Simulation summary

Q: What does DFT (PBEsol) give for CoPdNi2Si4 in Pm?
A: The cell volume per atom is 12.4 Å3/atom.

Task: estimate the r²SCAN+rVV10 result for PtTeSe4 in C2/m.
Answer: cell volume per atom 24.7 Å3/atom

Q: What does r²SCAN-L give for HfZrLiCuSn4 in Pmm2?
A: The optical reflectivity at a wavelength of 589 nm is 53.12 %, the index of refraction at 589 nm is 3.526, the optical constant k at λ = 589 nm is 3.098, the index of refraction at 193 nm is 0.997 and the optical constant k at λ = 193 nm is 2.541.

Q: What does HSE06 hybrid DFT give for BaLaMnO4 in I4mm?
A: The total magnetic moment per atom is 0.57 μB/atom.

Task: estimate the DFT-LDA result for SrPtGe2 in R-3m.
Answer: cell volume per atom 20.8 Å3/atom

Task: estimate the DFT (PBEsol) result for MgCN2 in R-3m (ε_biax = -1% in the (11-20) plane).
Answer: hole effective mass mh* harmonically averaged over directions 1.178 m_e, energy relative to the unstrained structure 2.129 meV per atom and average in-plane stress (σxx + σyy)/2 (tensile > 0) -2.983 GPa

Q: What does SevenNet-l3i5 (machine-learned potential) give for Ti5Cu7 in P-3m1?
A: The E_f is -0.07 eV atom⁻¹.

Task: estimate the DFT (PBEsol) result for LaF3 in P63/mmc (+2% strain along the [0001] axis, no transverse cell relaxation).
Answer: mean NN distance 2.415 angstrom, smallest first-neighbour distance of fluorine 2.381 angstrom and distance from F to its farthest first-shell neighbor 2.695 angstrom

Task: estimate the DFT-LDA result for GeSb4S7 in P-3m1 ((0001) biaxial strain, ε∥ = +1.5%, ε⊥ = 0).
Answer: calculated minimum vertical band gap 0.383 eV

Q: What does DFT (PBEsol) give for LaCdPS in R-3m?
A: The cell volume per atom is 24.0 Å3/atom.

Task: estimate the HSE06 hybrid DFT result for Ag2GeSiTe4 in Fmm2 (-2% [001] uniaxial strain).
Answer: calculated minimum vertical band gap 0.624 eV

Task: estimate the r2SCAN meta-GGA result for NiVO4 in P2/c (-2.25% strain along the [010] axis, no transverse cell relaxation).
Answer: mean NN distance 1.818 angstrom, smallest first-neighbour distance of nickel 1.880 angstrom and distance from Ni to its farthest first-shell neighbor 1.950 angstrom